Simulation summary

Task: estimate the HSEsol result for Zr3MoPd2Si3 (Amm2).
Answer: calculated bandgap energy 0.00 eV

Q: What does CAM-B3LYP give for Cd2AsI (I-42d)?
A: The calculated bandgap energy is 3.78 eV.

Q: What does PBEsol+U give for YAuOSe (P4/nmm)?
A: The calculated bandgap energy is 0.44 eV.

Task: estimate the DFT (LDA) result for Sn2Sb2Te5 (P-3m1) (remark: doubtful: the gap is so narrow that the bands may be crossed or inverted).
Answer: calculated bandgap energy 0.04 eV

Task: estimate the DFT-HSE06 result for Zn3HgSn8 (Pm-3m).
Answer: calculated bandgap energy 0.00 eV

Task: estimate the DFT-HSE06 result for Mg2ScWS6 (R3) (remark: doubtful: the run may have ended in a false, metastable or unconverged electronic or spin state).
Answer: calculated bandgap energy 0.00 eV

Task: estimate the DFT (LDA) result for Mg2Cl3Br (Pmm2).
Answer: calculated bandgap energy 3.89 eV

Q: What does DSH give for HfZr2TiO8 (Pm) ((001)-plane biaxial strain: +1%)?
A: The calculated bandgap energy is 7.15 eV.